Calculated properties

According to DFT (r2SCAN), MgS (space group R3m) (at 600 K) has a median mean free path of heat-carrying phonons of 26 nm, a median heat-carrier speed of 3.2 km/s and a median lifetime of heat-carrying phonons of 6.9 ps.